According to r2SCAN, the (11-20) surface of HfTiNbN3 [P3m1] (9.3 Å film) has a work function of 3.10 eV. According to r2SCAN, I<sub>Se</sub> (3-fold site) in a sheet of hafnium triselenide (HfSe<sub>3</sub>) (1 out of 48) has a work function of 5.42 eV. At the r2SCAN level, the (11-20) surface of MgSc2N [P63/mmc] (4.8 Å film) shows a work function of 3.23 eV. At the LDA level, the (100) orthorhombic Al<sub>3</sub>CuRu<sub>2</sub> surface [Pmma, #51] (t<sub>film</sub> = 10.4 Å) shows a work function of 4.86 eV.